PBEsol predicts that the (100) surface of TaTiScO6 (space group P42nm, No. 102) (9.4 Å film) has a theoretical minimum direct band gap of 2.835 eV. HISS+SOC gives the (100) surface of CdBe4Te5 (space group I-4m2, No. 119) (8.1 Å film) a theoretical minimum direct band gap of 2.808 eV. HSEsol predicts that the (010) surface of HgAg2SiS3Te (space group Cm, No. 8) (11.9 Å film) has a theoretical minimum direct band gap of 1.896 eV. HSEsol gives a sheet of CoTeI (space group C2/m) (1 layer) a theoretical minimum direct band gap of 1.777 eV. PBEsol predicts that the (11-20) surface of InHgPSe (space group R3m, No. 160) (8.4 Å film) has a theoretical minimum direct band gap of 0.981 eV. HISS gives the (010) surface of AuAgK2S2 (space group C2/m, No. 12) (9.5 Å film) a theoretical minimum direct band gap of 3.389 eV. HISS predicts that the (110) surface of Ti2La2O7 (space group C2/m, No. 12) (5.8 Å film) has a theoretical minimum direct band gap of 5.792 eV. In the lab, bulk Ti2La2O7 (monoclinic perovskite, P21) shows a band gap of 3.8 eV. HSEsol predicts that the (100) surface of Cd3Mg2STe4 (space group Imm2, No. 44) (4.5 Å film) has a theoretical minimum direct band gap of 3.208 eV. HSE06 gives the (010) surface of Bi2AgO3F (space group P21/m, No. 11) (8.9 Å film) a theoretical minimum direct band gap of 3.152 eV. HSE06 gives the (001) surface of In2S2Se (space group C2/c, No. 15) (8.9 Å film) a theoretical minimum direct band gap of 2.521 eV. LDA gives the (110) surface of CsCl-type KF (11.2 Å film) a theoretical minimum direct band gap of 4.881 eV. Experiment gives bulk KF (rocksalt, Fm-3m) a band gap of 10.7 eV. HISS+SOC gives the (010) surface of Rb2AuCuTe2 (space group C2/m) (8.1 Å film) a theoretical minimum direct band gap of 0.848 eV. HSEsol gives InZnCsCl6 (space group P312, No. 149) a theoretical minimum direct band gap of 5.090 eV. HISS predicts that the (11-20) surface of CaMg2PBi (space group P3m1, No. 156) (6.7 Å film) has a theoretical minimum direct band gap of 1.399 eV. LDA gives a 2D sheet of ZnPbSeTe (space group P3m1, No. 156) (3 layers) a theoretical minimum direct band gap of 0.719 eV. HSE06 gives Al2InAs3 (space group Cmc21, No. 36) a theoretical minimum direct band gap of 2.003 eV. LDA predicts that the (100) surface of KHBr2 (space group I4/mcm, No. 140) (14.5 Å film) has a theoretical minimum direct band gap of 4.194 eV. r2SCAN gives the (11-20) surface of ZrLa2CaO6 (space group R-3, No. 148) (11.9 Å film) a theoretical minimum direct band gap of 4.062 eV. HSE06 predicts that the (100) surface of ScLuO3 (space group Pnma, No. 62) (5.6 Å film) has a theoretical minimum direct band gap of 4.233 eV. LDA predicts that BeNaP (space group P63/mmc, No. 194) has a theoretical minimum direct band gap of 1.544 eV. HSE12 gives the (100) surface of Cd4PbTe5 (space group Imm2, No. 44) (6.9 Å film) a theoretical minimum direct band gap of 2.074 eV. HSE06@PBE predicts that the (100) surface of matlockite-type BaFI (6.9 Å film) has a theoretical minimum direct band gap of 4.079 eV. HSE12 predicts that the (11-20) surface of Na4AgI5 (space group R-3m) (8.9 Å film) has a theoretical minimum direct band gap of 4.071 eV. HSE06 predicts that MgAs2O6 (space group P-31m, No. 162) has a theoretical minimum direct band gap of 5.499 eV.